1. Hf4GaS8 (F-43m): DFT (r2SCAN) calculated density 6.143 g cm⁻³, average nearest-neighbour interatomic distance 2.458 angstrom, a 10.40 angstrom, mean bond length between the Hf site and its 6 nearest neighbours 2.562 angstrom